We ran hybrid DFT (HSE06) on the fluorine-on-oxygen substitutional defect in InGaZnO₄ (amorphous) (on a threefold-coordinated O site with Ga (1.83, 1.85 Å) and Zn (1.96 Å) neighbors in the pristine host) (remark: a learned potential made the glass; not checked against measurements; one site in one model; the ion has left its site, so it's more like an interstitial near a neutral vacancy) and found that its Ec − ε(+/−) is -0.58 eV.